First-principles data

1. rhombohedral Er2PdAl3 (R-3m): r²SCAN formation energy per atom -0.75 eV/atom
2. orthorhombic ordered Mg0.5Zn1.5Ga (Immm): r2SCAN+rVV10 formation energy per atom -0.04 eV/atom